Computed values

Al substituting for Cu at the Σ5 (310)[001] symmetric tilt grain boundary in fcc Cu, one Al atom per 0.20 nm² of boundary, pulled along its normal at 0 K with the lateral lattice held, 40-site bicrystal 3.6 Å across at its narrowest with boundaries 12 Å apart; RPBE (remark: not checked against measurements; the boundary with Al rearranged before its highest stress; too small to tell from the scatter between runs); relative change in ideal tensile strength σ_max from the clean-boundary value: 2.3 %